First-principles data

formula, theory, remark, "E_a along [001], with any defect formation energy included [eV]", "E_a along [1-20], with any defect formation energy included [eV]", "minimum activation energy over directions, referenced to bulk diffusion [eV]", "activation energy in the easiest direction minus the bulk value, plus the segregation energy [eV]"
Be diffusion within the Σ5 symmetric tilt grain boundary with (210) boundary plane and [001] tilt axis in fcc Rh, DFT (PBEsol), the same calculation in r2SCAN missed its lab check, 1.84, 2.56, -1.52, -2.79